{"formula": "NbRh3", "sg": "Pm-3m", "case": "Sb_{Nb}, 25% Sb doping", "xc": "r²SCAN+rVV10", "density of states within about 0.4 eV of the Fermi level [states/eV per atom]": 0.654}
{"formula": "V3Ru2Fe2", "sg": "R-3m", "xc": "r²SCAN+rVV10", "remark": "doubtful", "density of states within about 0.2 eV of the Fermi level [states/eV per atom]": 0.938, "spin polarisation near the Fermi level [%]": 2.39, "largest spin moment on one atom [μB]": 2.655}
{"formula": "Pt2BiSb", "sg": "P-6m2", "xc": "MS-PBEl", "density of states within about 0.4 eV of the Fermi level [states/eV per atom]": 0.487}
{"formula": "Ir3RhAl6", "sg": "P3m1", "case": "V_{Al}⁰ (site 5 of 6), vs. pure elements, 30 atoms/cell", "xc": "PBEsol", "formation energy [eV]": 3.29}
{"formula": "TaNbWCo9", "sg": "Amm2", "case": "Ta_{Co}⁰ (next to 8 Co, 2 Nb, 1 Ta and 1 W), vs. pure elements, 24 atoms/cell", "xc": "optB86b-vdW", "remark": "doubtful: it includes the strain energy of another functional's geometry", "formation energy [eV]": 1.55}
{"formula": "Y6Sb5Se", "sg": "C2/m", "case": "Si_{Sb} (site 2 of 3), on 1 of 15 sublattice sites", "xc": "r²SCAN+SOC", "remark": "doubtful: it includes the strain energy of another functional's geometry", "substitution energy [eV]": 1.11}
{"formula": "Cd2HgS3", "sg": "Cmc2_1", "case": "(010) facet, film 10.8 angstroms in thickness", "xc": "TM", "electron affinity [eV]": 4.56}
{"formula": "GaAlNAs", "sg": "Pmn2_1", "xc": "PBEsol", "density of states within about 0.2 eV of the Fermi level [states/eV per atom]": 0.078}
{"formula": "AgAlSTe", "sg": "Cc", "xc": "HSE06", "shear modulus (Hill average) [GPa]": 19.71, "Young's modulus (Hill average) [GPa]": 52.61, "Poisson's ratio (Hill average)": 0.335, "longitudinal speed of sound in a polycrystal [km/s]": 4.085, "transverse speed of sound in a polycrystal [km/s]": 2.035, "elastic Debye temperature [K]": 230.4}
{"formula": "YbRu2P2", "sg": "I4/mmm", "case": "V_{Yb}⁰, 25-atom simulation cell", "xc": "HSE06", "remark": "doubtful", "density of states within about 0.4 eV of the Fermi level [states/eV per atom]": 0.304}
{"formula": "CaSn2Te3", "sg": "P-3m1", "xc": "r2SCAN", "electron effective mass [m_e]": 0.19}
{"formula": "Ti4SiC2", "sg": "Cmcm", "xc": "HSEsol", "density of states within about 0.4 eV of the Fermi level [states/eV per atom]": 0.326}